Tm₂O₃(110) [Ia3̄]/PbSe(110) [Fm3̄m] heterojunction | r2SCAN+rVV10 with HSE06 band edges (remark: 4f levels left out; this method missed its lab check) | conduction band offset (Tm₂O₃ relative to PbSe) 2.99 eV
PbSe(100) [Fm3̄m]/CaMg₂N₂(0001) [P3̄m1] heterojunction | r2SCAN+rVV10 with HSE06 band edges (remark: this method missed its lab check) | conduction band offset (PbSe relative to CaMg₂N₂) -2.93 eV
PbS(111) [Fm3̄m]/CdS(0001)A [P6₃mc] heterojunction | r2SCAN+rVV10 with HSE06 band edges (remark: this method missed its lab check) | conduction band offset (PbS relative to CdS) -0.24 eV
CdSe(111)A [F4̄3m]/GeSb₂Te₄(0001) [R3̄m] heterojunction | r2SCAN+rVV10 with HSE06 band edges (remark: this method missed its lab check) | conduction band offset (CdSe relative to GeSb₂Te₄) 0.78 eV
TlBiS₂(0001) [R3̄m]/MnTe(0001) [P6₃/mmc] heterojunction | r2SCAN+rVV10 with HSE06 band edges (remark: this method missed its lab check) | conduction band offset (TlBiS₂ relative to MnTe) -0.55 eV
PbS(100) [Fm3̄m]/GaO₂H(100) [Pnma] heterojunction | r2SCAN+rVV10 with HSE06 band edges (remark: this method missed its lab check) | conduction band offset (PbS relative to GaO₂H) -0.89 eV
Ag₂SO₄(001) [Fddd]/Ba₂BiSbO₆(101̄1) [R3̄] heterojunction | r2SCAN+rVV10 with HSE06 band edges (remark: this method missed its lab check) | conduction band offset (Ag₂SO₄ relative to Ba₂BiSbO₆) -0.20 eV
P-4m2 InGaP2(001) [zincblende (100)] on I4mm Pb2ZrTiO6(110) [perovskite (100)] | r2SCAN+rVV10 with HSE06 band edges | conduction band offset (InGaP₂ relative to Pb₂ZrTiO₆) 0.00 eV
BaCl₂(001) [Pnma]/InSb(111)A [F4̄3m] heterojunction | r2SCAN+rVV10 with HSE06 band edges (remark: this method missed its lab check) | conduction band offset (BaCl₂ relative to InSb) 2.66 eV
GaAs(111)B [F4̄3m]/GaP(111)A [F4̄3m] heterojunction, coincidence cell 4 | r2SCAN+rVV10 with dielectric-dependent hybrid r2SCAN band edges (remark: not checked against measurements) | conduction band offset (GaAs relative to GaP) -0.41 eV
Fm-3m Mg2Sn(111) on Pm-3m CsPbCl3(100) | r2SCAN+rVV10 with HSE06 band edges (remark: this method missed its lab check) | conduction band offset (Mg₂Sn relative to CsPbCl₃) 0.04 eV
InBr(010) [Cmcm]/PbS(100) [Fm3̄m] heterojunction | r2SCAN+rVV10 with HSE06 band edges (remark: this method missed its lab check) | conduction band offset (InBr relative to PbS) 0.94 eV
CaO₂(001) [I4/mmm]/MgCO₃(101̄4) [R3̄c] heterojunction | r2SCAN+rVV10 with HSE06 band edges (remark: this method missed its lab check) | conduction band offset (CaO₂ relative to MgCO₃) -0.44 eV
Bi₂O₂Se(101) [I4/mmm]/Ag₂ZnSiS₄(010) [Pc] heterojunction | r2SCAN+rVV10 with HSE06 band edges | conduction band offset (Bi₂O₂Se relative to Ag₂ZnSiS₄) -1.81 eV
Cu₂MgSiS₄(110) [Pmn2₁]/KBiS₂(101̄1) [R3̄m] heterojunction | r2SCAN+rVV10 with HSE06 band edges (remark: this method missed its lab check) | conduction band offset (Cu₂MgSiS₄ relative to KBiS₂) 1.16 eV
Na₃P(0001) [P6₃/mmc]/TlBiS₂(0001) [R3̄m] heterojunction | r2SCAN+rVV10 with HSE06 band edges (remark: this method missed its lab check) | conduction band offset (Na₃P relative to TlBiS₂) 1.19 eV
Bi₂O₂Te(112) [I4/mmm]/BaSiO₃(001) [P2₁2₁2₁] heterojunction | r2SCAN+rVV10 with HSE06 band edges | conduction band offset (Bi₂O₂Te relative to BaSiO₃) -3.10 eV
Pnma Sb2S3(100) on R-3m Bi2GeTe4(0001) | r2SCAN+rVV10 with HSE06 band edges (remark: this method missed its lab check) | conduction band offset (Sb₂S₃ relative to Bi₂GeTe₄) 1.10 eV
BP(110) [F4̄3m]/PbS(100) [Fm3̄m] heterojunction | r2SCAN+rVV10 with HSE06 band edges (remark: this method missed its lab check) | conduction band offset (BP relative to PbS) 0.90 eV
P63mc PbI2(0001) [4H polytype] on P-6m2 InSe(0001) | r2SCAN+rVV10 with HSE06 band edges (remark: this method missed its lab check) | conduction band offset (PbI₂ relative to InSe) 0.09 eV
LiO(101̄0) [P6₃/mmc]/PbS(100) [Fm3̄m] heterojunction | r2SCAN+rVV10 with HSE06 band edges (remark: this method missed its lab check) | conduction band offset (LiO relative to PbS) 3.29 eV
Ba₃SiO₅(112) [I4/mcm]/PbS(110) [Fm3̄m] heterojunction | r2SCAN+rVV10 with HSE06 band edges (remark: this method missed its lab check) | conduction band offset (Ba₃SiO₅ relative to PbS) 3.23 eV
P63mc ZnS(10-10) [4H polytype] on Fm-3m PbSe(111) | r2SCAN+rVV10 with HSE06 band edges (remark: this method missed its lab check) | conduction band offset (ZnS relative to PbSe) 1.41 eV
PbTe(111) [Fm3̄m]/MoTe₂(0001) [P6₃/mmc] heterojunction | r2SCAN+rVV10 with HSE06 band edges (remark: this method missed its lab check) | conduction band offset (PbTe relative to MoTe₂) -0.23 eV
CdGeAs₂(110) [I4̄2d]/BiInO₃(100) [Pna2₁] heterojunction | r2SCAN+rVV10 with HSE06 band edges (remark: this method missed its lab check) | conduction band offset (CdGeAs₂ relative to BiInO₃) -1.34 eV
GeSb₂Te₄(0001) [R3̄m]/Xe(111) [Fm3̄m] heterojunction | r2SCAN+rVV10 with HSE06 band edges (remark: this method missed its lab check) | conduction band offset (GeSb₂Te₄ relative to Xe) -3.43 eV
TlBiS₂(011̄2) [R3̄m]/Pb₂ZrTiO₆(110) [I4mm] [perovskite (100)] heterojunction | r2SCAN+rVV10 with HSE06 band edges (remark: this method missed its lab check) | conduction band offset (TlBiS₂ relative to Pb₂ZrTiO₆) -1.49 eV
Ca₃Ti₂O₇(100) [Cmc2₁]/BiOI(001) [P4/nmm] heterojunction | r2SCAN+rVV10 with HSE06 band edges (remark: this method missed its lab check) | conduction band offset (Ca₃Ti₂O₇ relative to BiOI) 3.44 eV
Fm-3m PbS(110) on P2/c InTaO4(110) | r2SCAN+rVV10 with HSE06 band edges (remark: this method missed its lab check) | conduction band offset (PbS relative to InTaO₄) -1.85 eV
PdSe₂(001) [Pbca]/LaOS(201) [Cmce] heterojunction | r2SCAN+rVV10 with HSE06 band edges | conduction band offset (PdSe₂ relative to LaOS) -1.97 eV
GeTe(111) [Fm3̄m]/BiF₃(100) [Pnma] heterojunction | r2SCAN+rVV10 with HSE06 band edges | conduction band offset (GeTe relative to BiF₃) -0.58 eV
P-1 Mg2V2O7(001) on Fm-3m PbSe(110) | r2SCAN+rVV10 with HSE06 band edges (remark: this method missed its lab check) | conduction band offset (Mg₂V₂O₇ relative to PbSe) 0.43 eV